First-principles data

PBEsol ΔSCF on r2SCAN+rVV10 geometries gives a surface Zr atom (bonded to 6 O, and to O of the adsorbate; 1.2 Å below the adsorbate-free surface's top heavy atom) beside reacted SiMe3(OH) (split into C3H9OSi (on Zr) and H (on O)) on clean (-111) face of ZrO<sub>2</sub> in the monoclinic phase (coverage 0.75 per nm²) (remark: its lab check passed, but had no case like this; its calibration, in a metal, may not carry over; other products may be lower; less sure for a transition metal in a compound) a BE(Zr 3d5/2) relative to E<sub>vac</sub> of the surface prior to adsorption (single-line experimental calibration) of 186.19 eV.